{"formula": "orthorhombic Ga4NAs3", "sg": "Cmmm", "case": "at a pressure of 4 GPa", "xc": "LDA", "mean density of states in a window of roughly ±0.2 eV centred on E_F [states/eV per atom]": 0.359}
{"formula": "FePd", "sg": "Pm-3m", "case": "at 1.5 GPa", "xc": "LDA", "remark": "not the ground state", "mean density of states in a window of roughly ±0.2 eV centred on E_F [states/eV per atom]": 1.542, "avg. Fermi velocity v_F [10⁵ m/s]": 2.605, "spin polarisation of the electronic states near the Fermi level [%]": -87.18, "maximum local spin moment [μB]": 2.960, "expt.": "FePd (CuAu type, P4/mmm) at ambient pressure: ordered moment = 2.9 μB (for Fe, ordered state)"}
{"formula": "tetragonal indium arsenide (InAs)", "sg": "P4/mmm", "case": "lattice parameters set to InSb values", "xc": "PBEsol+D3(BJ)", "mean density of states in a window of roughly ±0.2 eV centred on E_F [states/eV per atom]": 0.510}
{"formula": "SnSi4Ge5", "sg": "R3m", "xc": "PBE", "mean density of states in a window of roughly ±0.2 eV centred on E_F [states/eV per atom]": 0.056}
{"formula": "TaSnTe4", "case": "freestanding sheet", "xc": "r2SCAN", "remark": "doubtful", "mean density of states in a window of roughly ±0.2 eV centred on E_F [states/eV per atom]": 0.288}
{"formula": "tetragonal Cs2AuPCl6", "sg": "P4/mmm", "xc": "PBEsol", "remark": "doubtful: the k-mesh, or the interpolation on it, may be too coarse", "mean density of states in a window of roughly ±0.2 eV centred on E_F [states/eV per atom]": 0.129}
{"formula": "orthorhombic KNaFe4As4", "sg": "Cmmm", "case": "ISPIN = 1", "xc": "LDA", "mean density of states in a window of roughly ±0.2 eV centred on E_F [states/eV per atom]": 1.067}
{"formula": "ZrNiSi2", "sg": "Pmn21", "case": "+1.5% biaxial strain in the (100) plane", "xc": "WC", "mean density of states in a window of roughly ±0.2 eV centred on E_F [states/eV per atom]": 0.294}
{"formula": "tetragonal TiAg", "sg": "P4/nmm", "xc": "PBE+SOC", "mean density of states in a window of roughly ±0.2 eV centred on E_F [states/eV per atom]": 0.564, "avg. Fermi velocity v_F [10⁵ m/s]": 4.111}
{"formula": "tetragonal TiHf2C2N", "sg": "I4mm", "case": "-1.5% strain applied along the [110] axis", "xc": "PBEsol", "mean density of states in a window of roughly ±0.2 eV centred on E_F [states/eV per atom]": 0.229, "strain-induced change in total energy [meV atom⁻¹]": 4.724, "uniaxial tensile stress (negative in compression) [GPa]": -9.004}
{"formula": "orthorhombic ScNbGa2", "sg": "Pmm2", "xc": "r2SCAN", "mean density of states in a window of roughly ±0.2 eV centred on E_F [states/eV per atom]": 0.630, "avg. Fermi velocity v_F [10⁵ m/s]": 3.285}
{"formula": "AlB2-type HfB2", "sg": "P6/mmm", "case": "+0.8% uniaxial strain along [0001]", "xc": "optB88-vdW", "mean density of states in a window of roughly ±0.2 eV centred on E_F [states/eV per atom]": 0.102, "strain-induced change in total energy [meV atom⁻¹]": 0.754, "uniaxial tensile stress (negative in compression) [GPa]": 3.059}
{"formula": "tetragonal SnGa2Te4", "sg": "I-4m2", "case": "at a pressure of 4 GPa", "xc": "LDA", "mean density of states in a window of roughly ±0.2 eV centred on E_F [states/eV per atom]": 0.457}
{"formula": "monoclinic CuAl3", "sg": "C2/m", "xc": "r²SCAN+D4", "mean density of states in a window of roughly ±0.2 eV centred on E_F [states/eV per atom]": 0.322, "avg. Fermi velocity v_F [10⁵ m/s]": 11.42}
{"formula": "tetragonal FeCo2Cu", "sg": "P4/mmm", "case": "lattice parameters set to FeCo2Pd values", "xc": "PBE", "mean density of states in a window of roughly ±0.2 eV centred on E_F [states/eV per atom]": 0.770, "avg. Fermi velocity v_F [10⁵ m/s]": 3.341, "spin polarisation of the electronic states near the Fermi level [%]": -55.73, "maximum local spin moment [μB]": 2.783}
{"formula": "BaZn2Ga2", "sg": "P4/nmm", "xc": "WC", "mean density of states in a window of roughly ±0.2 eV centred on E_F [states/eV per atom]": 0.481}